Simulation summary

Crystal & Space group & Case & Functional & Calculated E$_g$ [eV] & experiment \\
\hline
Hf$_2$V$_2$O$_9$ & Cmce & - & r2SCAN+U & 3.28 & - \\
LuHf$_3$Be$_4$Ge$_4$ & P$\bar{6}$m2 & - & PBEsol & 0.00 & - \\
CuAsTe & C2/c & - & HSE06 & 0.48 & - \\
Nb2MoO8 & Cmm2 & no spin & r2SCAN+rVV10 & 2.12 & - \\
HfSnO4 & P21/c & - & DD-RSH-CAM with spin-orbit coupling & 5.55 & - \\
Ba$_2$TaNb$_4$O$_9$ & P4/mmm & - & r2SCAN & 0.00 & - \\
TiO$_2$ & R$\bar{3}$ & - & HSE06+D3 & 4.46 & TiO2 (anatase, I41/amd): band gap 3.2 eV (bulk) \\
Ti$_2$TaO$_2$N$_3$ & Cmcm & - & r2SCAN & 1.41 & - \\
Hf$_3$ZrB$_4$N & Pmmm & - & PBEsol & 0.00 & - \\
BaTiO(BO$_3$)F & P1 & - & DD-r2SCANH with spin-orbit coupling & 6.69 & - \\
Fe2Ge3 & P-4c2 & - & r2SCAN & 0.45 & - \\
GaVO$_4$ & Pc & - & DD-r2SCANH with spin-orbit coupling & 7.01 & - \\